1. Mg3BN3 in No. 123: DFT-r2SCAN flatness of the crystal's equilibrium form 1, fractional area of the dominant set of symmetry-equivalent faces on the Wulff polyhedron 58 %, surface energy weighted by Wulff facet area fractions 1.12 J m⁻², ΔEf (5 nm particle) -0.877 eV per atom, sphericity (Wulff construction) 0.806
2. CdSiN2 in No. 33: r²SCANh formation enthalpy -0.75 eV per atom
3. AuAg7Pd4(1-21) in No. 2: RPBE (remark: on (1−21), next to Ag and Pd) activation barrier Ea for dissociating gaseous O2 on the surface, calculated with the RPBE functional 0.67 eV, activation barrier Ea for O2(ads) dissociation calculated with the RPBE functional 0.88 eV, O2 dissociation TS energy (RPBE) 0.67 eV, E_ads(dissociated O2, adjacent fragments, RPBE) -0.63 eV
4. Hf4Bi3Te in P-6m2: DFT-r2SCAN bulk elastic modulus 87 GPa
5. Sr2CdWO6 in P21/c: r²SCAN+U calculated band gap 3.75 eV
6. Be2SrAs2 in No. 139: r²SCAN+rVV10 formation enthalpy -0.75 eV per atom
7. Ti6CN2 in No. 136: DFT-r2SCAN total magnetic moment per atom 0.00 μ_B/atom
8. Zr2V2FeCo in P21/m: DFT-r2SCAN V/N 15.5 A^3/atom